DFT results

Na2CeCrF8 (space group P-1) by r2SCAN+U => mean electron mass 4.00 electron masses
CuTiTeO6 (space group C2/c) by r2SCAN => mean electron mass 4.10 electron masses
La8Cu3O16 (space group P-1) by r2SCAN => mean electron mass 5.20 electron masses
K2IrCuH6 (space group P-3m1) by r2SCAN => mean electron mass 0.75 electron masses
C19H13NO (space group P-1) by r2SCAN+rVV10 => mean electron mass 27.00 electron masses
Fr2HgCl4 (space group I4/mmm) by r2SCAN+rVV10 => mean electron mass 0.60 electron masses
Zn4O3S (space group I-42m) by r2SCAN => mean electron mass 0.19 electron masses
SrP6N12H4 (space group Fmm2) by r2SCAN => mean electron mass 0.89 electron masses